DFT results

Pd6VTe [P4/mmm] was studied in r2SCAN meta-GGA, where its theoretical energy band gap equals 0.00 eV.

Within r2SCAN meta-GGA, Y4Ga2O9 [Pbcn] is found to have an Y 4d PDOS per atom integrated over occupied states of 1.1, a barycentre of the filled part of the Y 4d band referenced to the valence band edge E_v of -2.04 eV, a Ga 4s PDOS per atom integrated over occupied states of 0.5, a barycentre of the filled part of the Ga 4s band referenced to the valence band edge E_v of -5.31 eV, a Ga 4p PDOS per atom integrated over occupied states of 0.8 and a barycentre of the filled part of the Ga 4p band referenced to the valence band edge E_v of -3.17 eV.